Simulation summary

[DFT-r2SCAN] vanadium tungsten silicide (VW4Si3) (space group I4/mcm), (112) facet: surface energy σ = 2.60 J m-2
[DFT-PBEsol] AcFeNi2 (space group R-3m), (10-14) surface: surface energy σ = 1.44 J m-2
[r²SCAN+U] Mn2WF7 (space group C2), (110) surface (remark: may be polar): surface energy σ = 0.64 J m-2
[DFT-r2SCAN] barium cadmium arsenide (BaCdAs2) (space group Imm2), (150) facet: surface energy σ = 0.46 J m-2
[DFT-r2SCAN] intermetallic Fe2Pd3CuAl6 (space group Immm), (123) facet: surface energy σ = 1.53 J m-2
[DFT-r2SCAN] lanthanum cobalt germanide (LaCoGe2) (space group Cmcm), (130) facet: surface energy σ = 1.24 J m-2
[DFT-r2SCAN] GaAsSe (space group Pm), (001) facet (remark: perhaps lowered by a distortion): surface energy σ = 0.36 J m-2
[r²SCAN+rVV10] Cs10CrO5(N3)5F (space group P1), (010) surface, no spin (remark: perhaps lowered by a distortion): surface energy σ = 0.28 J m-2
[DFT-r2SCAN] tantalum technetium carbide (Ta2TcC2) (space group P4/nmm), (110) facet: surface energy σ = 1.95 J m-2
[DFT-r2SCAN] zirconium niobium carbide (ZrNb5C5) (space group C2/m), (101) facet: surface energy σ = 1.89 J m-2
[DFT-r2SCAN] Mn3Al10 (space group P63/mmc), (0001) surface: surface energy σ = 1.41 J m-2
[DFT-r2SCAN] thallium copper titanium telluride (TlCu3Ti2Te5) (space group Cmcm), (021) facet: surface energy σ = 0.14 J m-2
[DFT-r2SCAN] Ag2Th2N2TeSe (space group P4/nmm), (104) surface: surface energy σ = 0.73 J m-2
[DFT-r2SCAN] lanthanum scandium oxide (La3ScO6) (space group R-3), (21-34) facet: surface energy σ = 0.95 J m-2
[DFT-r2SCAN] Cs2AgScF6 (space group Fm-3m), (111) surface: surface energy σ = 0.38 J m-2
[DFT-r2SCAN] Lu2Ge2O7 (space group P41212), (001) surface: surface energy σ = 1.20 J m-2
[DFT-PBEsol] ZrTa2N2 (space group P63/mmc), (10-10) surface: surface energy σ = 2.37 J m-2
[r²SCAN+rVV10] claudetite (As2O3) (space group P21/c), (010) surface: surface energy σ = 0.14 J m-2
[DFT-r2SCAN] Cu6GeWS8 (space group F-43m), (331) facet (remark: may be polar): surface energy σ = 0.45 J m-2
[r²SCAN+rVV10] CsCl-type strontium telluride, (221) facet (remark: perhaps lowered by a distortion): surface energy σ = 0.51 J m-2
[DFT-r2SCAN] barium tetrafluoroborate (space group Fddd), (010) facet: surface energy σ = 0.32 J m-2
[DFT-r2SCAN] sodium calcium antimonide (NaCaSb) (space group P4/nmm), (110) facet: surface energy σ = 0.46 J m-2
[DFT-r2SCAN] WFe2 (space group P63/mmc), (11-22) surface: surface energy σ = 2.87 J m-2
[DFT-PBEsol] lanthanum iron cobalt germanide (La2Fe3CoGe4) (space group C222), (010) facet, NSP calculation: surface energy σ = 1.41 J m-2
[DFT-r2SCAN] Ni2FeSbO6 (space group R3), (10-14) facet (remark: may be polar): surface energy σ = 1.46 J m-2
[DFT-r2SCAN] vanadyl arsenate (space group Cc), (130) facet (remark: may be polar): surface energy σ = 0.37 J m-2
[DFT-PBEsol] intermetallic Nb2Mn3Be (space group R-3m), (11-26) facet, NSP calculation: surface energy σ = 3.33 J m-2
[DFT-r2SCAN] Mn6Si2B (space group P-62m), (11-20) surface: surface energy σ = 1.94 J m-2
[DFT-r2SCAN] Nd2NiHfAs2F4 (space group P3m1), (10-12) facet, NSP calculation (remark: may be polar): surface energy σ = 1.39 J m-2
[r²SCAN+rVV10] chalcopyrite MgSnSb2, (100) facet: surface energy σ = 0.61 J m-2
[DFT-r2SCAN] Na6Li5Cu3SnTe9 (space group C222_1), (510) facet: surface energy σ = 0.31 J m-2
[DFT-r2SCAN] intermetallic Rh7IrAl8 (space group P4/mmm), (114) facet: surface energy σ = 2.02 J m-2